Formula  Space group  System  Method  Remark  Result
diamond cubic Si  Fd-3m  Zn on Si's site next to interstitial F, net spin 1 μB at charge 0 and 0 μB at charge -1  HISS  such values missed their lab check  vertical transition energy for radiative electron capture, initial charge state 0 0.55 eV; vertical electron photoionization energy of the defect in charge state -1 1.02 eV; E_em for hole capture at q = -1 (vertical, if radiative) 0.40 eV; vertical absorption energy for exciting a valence band electron to the defect at charge 0 0.87 eV
short-circuited TaN(111)/Al₀.₆₇Sc₀.₃₃N(0001)/TaN(111) capacitor with a wurtzite film and Ta-terminated electrodes  -  8 cation planes thick, ordered alloy with zigzag chains of the rarer cation, rock-salt TaN strained to fit the film, abrupt single-domain model, polarized from bottom to top, with one N vacancy in the outermost layer at the bottom interface, one per 55 Å², neutral cell  PBEsol on r2SCAN+rVV10 geometries  not checked against measurements; the electrode is strained by up to 5.4%; an electrode reconstructed  E_f(vacancy) (vs. N₂ at 0 K, uncorrected) 2.84 eV
α-cristobalite SiO₂(101) at a single-silanol coverage of 4.9 groups/nm²  -  etch step (*CH2)2(*O)SiF + HF(g) + NH3(g) → (*CH2)2SiF2 + *OH + NH3(g) (HF breaking the Si-O back bond, with NH3 as the proton's relay; CH2 in place of two of the site's O neighbours), 1.63 nm² surface cell  HSE06-D3(BJ)//r2SCAN+rVV10 with a ωB97M-V cluster correction  not checked against measurements; a better way to the gas may need less  desorption energy of the gas-phase product 0.43 eV
clean (100) surface of TiN  -  surface Ti atom (bonded to H and 5 N; 0.1 Å above the adsorbate-free surface's top heavy atom) beside the adsorbed product of the step SiH4 → SiH3* + H*, at a coverage of 0.86/nm²  PBEsol ΔSCF on r2SCAN+rVV10 geometries  its lab check passed, but had no case like this; the program warned about the relaxation's electronic state; the product may have lower forms  Ti 2p3/2 binding energy shift relative to the substrate peak 0.12 eV
molybdenum monocarbide (MoC)  P6̄m2, No. 187  vacancy-mediated Zr diffusion, on the Mo sublattice, in a pair with one Mo vacancy  r2SCAN  not checked against measurements; activation energies built on it missed their lab check  activation energy for migration within the (001) plane 3.02 eV; upper-bound activation energy for migration in three dimensions 3.08 eV; E_saddle,max (solute hops) − E_min (solute–vacancy pair) 1.51 eV
cubic boron nitride  -  C_B-V_B associate, charge +1, spin 3/2, about Cs symmetry, nucleus: B with 4 N at 1.53 to 1.58 Å, 1.53 Å from the atom with the most spin  HSE06  in a test radical the isotropic part was over 25% off the all-electron value  isotropic hyperfine parameter a for ¹¹B -6.65 MHz; dipolar hyperfine coupling T of ¹¹B (A∥ = a_iso + 2T) 1.09 MHz
beta-carborundum  -  Ga_Si center, 3C polytype, charge 0, spin 1/2, about C3v symmetry, nucleus: C with 4 Si at 1.89 to 1.90 Å, 2.97 Å from the atom with the most spin, mean of 3 alike  PBEsol on HSE06 geometries  -  isotropic ¹³C hyperfine coupling constant 4.07 MHz; anisotropic ¹³C HFC A_aniso (A∥ = A_iso + 2A_aniso) 4.46 MHz; Voronoi atomic spin population ρ 0.041 electrons
bare amorphous InGaZnO4  -  recoil ejection of Ga from the surface, kick along the outward normal to the Ga atom, which has 4 Ga-O bonds to the surface and lies 1.28 Å below the highest atom, 1.16 nm² cell at 0 K, one trajectory after a recoil of 14.85 eV  r2SCAN molecular dynamics  a learned potential made the glass  force on Ga at 77.22 fs (positive back toward the surface) 1.81 eV/Å; force on Ga at 94.13 fs (positive back toward the surface) 1.54 eV/Å; force on Ga at 109.13 fs (positive back toward the surface) 1.36 eV/Å; force on Ga at 130.13 fs (positive back toward the surface) 0.74 eV/Å
the aqueous cleavage of the Si-O bond of Si(CH3)2(OH)-OSi(OH)3 (a cluster model of a low-k organosilicate) by two HF  -  3 further explicit waters, etchant at 1 mol/L, its parts already together, associative path  B3LYP-D4/C-PCM  this method missed its lab check  free energy difference at 25 °C between the two points that fix the ωB97M-V barrier (upper minus lower) 55.4 kJ mol⁻¹
V_O defect in the vicinity of the interface between Al₂O₃ and the As-terminated (001) surface of In₀.₅Ga₀.₅As  -  4.6 Å into the amorphous Al2O3 from interface 2, the lower As-terminated (001) face of In0.5Ga0.5As against Al2O3, at a site bonded to 3 Al  TASK  one site in one model; shallow levels aren't counted  charge state stable throughout the band gap of In₀.₅Ga₀.₅As 0.00 e
formation of SiH₂N(C(CH₃)(NCH(CH₃)₂))(CH(CH₃)₂)* and H* from SiH₃N(C(CH₃)(NCH(CH₃)₂))(CH(CH₃)₂)* on the (0001) surface of cobalt  -  -  harmonic transition-state theory on optB88-vdW//rev-vdW-DF2  the same calculation in rev-vdW-DF2 missed its lab check on barriers; a lower, chelated state may have been missed; the path may rise further; it probably has a faster way to split; only an estimate, as no saddle converged; further bonds break past the saddle  log10 of the forward rate coefficient in s⁻¹ at 200 °C 10.3; log10 of the forward rate coefficient in s⁻¹ at 300 °C 10.5; log10 of the forward rate coefficient in s⁻¹ at 400 °C 10.7
monoclinic HfO₂(001) after amination, bearing bridging NH₂ at 3.8 nm⁻² and bridging OH at 3.8 nm⁻²  -  gain peak (mostly the O-H stretch of hydrogen-bonded OH bonded to two Hf) in the infrared difference spectrum (after less before, reacting groups only, field normal to the surface, 20 cm-1 line width) of the step N-H* + MoO2Cl2 → N-MoO2Cl* + HCl, cell area 1.1 nm²  r2SCAN+rVV10  not checked against measurements; the product may have lower forms  IR band strength gained per cell, quoted for a single line with the same peak height 1.6 km/mol